Simulation summary

When an ordered monolayer of the aminosilane C8H21NSi (O-H* + R-SiMe2(NMe2) → O-SiMe2R* + HNMe2, R = butyl) on Si(111), with one OH on each top Si atom (3.13 molecules per nm², 2 per cell) is calculated with r²SCAN+rVV10 on rev-vdW-DF2 geometries (remark: not checked against measurements), the reaction energy per molecule (from the uncoated surface and the gas, negative if favourable) is -0.75 eV.